Crystal; Space group; Functional; Formation energy [eV/atom]
MgZr3Pt2AgAl2; Amm2; DFT-PBEsol; -0.7
MoCdInF6; P312, trigonal; DFT-r2SCAN; -2.3
CdHgTe2; R3m, rhombohedral; DFT-PBEsol; -0.3
Ti2InO; P63/mmc, hexagonal; optB86b-vdW; -1.4